Computed values

We ran r²SCAN+U+rVV10 on BiTiSiO5 (space group P1) and found that its calculated density is 5.63 g cm⁻³, its energy relative to competing phases is 79 meV/atom and its DOS at the Fermi level is 0.02 per eV per atom. When tetragonal Rh4O3 (space group I41/amd) is calculated with r²SCAN, the volume per atom is 12.5 Å^3/atom. When rhombohedral CaZr(BO3)2 (space group R-3) is calculated with r²SCAN, the calculated density is 3.65 g cm⁻³, the energy relative to competing phases is 6 meV/atom and the E_coh is 6.86 eV/atom. We ran r²SCAN on NbCu2 (space group P6/mmm) and found that its volume per atom is 13.5 Å^3/atom. When Pd2SnRuTe6 (space group Pm) is calculated with r²SCAN+rVV10, the calculated density is 8.07 g cm⁻³, the energy relative to competing phases is 37 meV/atom, the E_coh is 3.75 eV/atom and the DOS at the Fermi level is 0.30 per eV per atom. When tetragonal CsRb2TlAt4 (space group P4/mmm) is calculated with HSE06, the calculated minimum direct band gap is 3.14 eV. When rhombohedral Hf3CN (01-15) (space group R3m) is calculated with r²SCAN, the surface energy per unit area is 1.82 J/m2. We ran r²SCAN+rVV10 on monoclinic FeCoRhSbAs4 (space group Cc) and found that its volume per atom is 16.8 Å^3/atom.